First-principles data

Task: estimate the PBE result for monoclinic Be$_2$Zn$_4$Te$_2$SSe$_3$ (space group Cm) (remark: doubtful: it includes the strain energy of another functional's geometry).
Answer: energy of mixing ΔE$_{mix}$ (reference states: Be$_2$Zn$_4$S$_3$Se$_3$ and Be$_2$Zn$_4$Te$_3$Se$_3$, both in space group P1) 43.15 meV/atom